First-principles data

With DD-PBE0 on HSE06 geometries, we obtain for interstitial Ag in 4H-SiC (P63mc) (4H polytype, charge 0, spin 1/2, about Cs symmetry, nucleus: Si with 3 C at 1.79 to 1.96 Å, 1 Ag at 2.15 Å and 3 Si at 2.44 to 2.55 Å, with the most spin) (remark: this charge is never the stable one) a spin-up minus spin-down electron count in the atom's Voronoi cell of 0.316 electrons.
With DD-PBE0 on HSE06 geometries, we obtain for F on O's site next to Ti on Hf's site in HfO2 (Pca21) (charge 0, spin 1/2, on the O site with 3 Hf at a mean 2.10 Å, about C1 symmetry, nucleus: Hf with 7 O at 2.04 to 2.24 Å, 3.9 Å from the atom with the most spin) (remark: the electron may be partly the host's own) a spin-up minus spin-down electron count in the atom's Voronoi cell of 0.002 electrons.